- Ag2F6GaIn (C2/m): r2SCAN (remark: doubtful: two programs disagree under PBEsol) mean nearest-neighbour (NN) spacing 2.045 Å, lattice constant c 5.312 Å, average of the 2 shortest interatomic distances from the In site 2.492 Å